[r2SCAN] 4H-silicon carbide (space group No. 186), (Cᵢ + Fᵢ) complex, in its lowest form at each charge (remark: not checked against measurements): lowest eigenvalue of the elastic dipole tensor in charge state -2, with the Fermi level at the VBM (positive for lattice expansion) = 20.9 eV, P2 (principal elastic dipole components ordered P1 ≤ P2 ≤ P3, positive = expansive), q = -2, EF = E_VBM = 24.1 eV, highest principal component of the elastic dipole tensor, P_max (charge state -2, Fermi level at the valence band maximum, positive for expansion of the host) = 32.9 eV